Within r2SCAN, Cd_Ga substitutional defect at a 30° Shockley partial with Ga core in gallium arsenide (F-43m) (Burgers vector 1/6⟨112⟩, line along ⟨110⟩, glide plane (111), core structure: glide set, with its core atoms paired along the line, one defect per 16.0 Å of line) is found to have a shortest interatomic distance to Cd at the core in charge state +1 of 2.51 angstrom, a Löwdin charge on Cd at the dislocation core in charge state +1 of 1.22 e, a distance from the dislocation core center to the most stable site, q = +1 of 0.7 angstrom and a Voronoi excess volume, before segregation, of its most favourable core site at charge +1 of -1.0 %.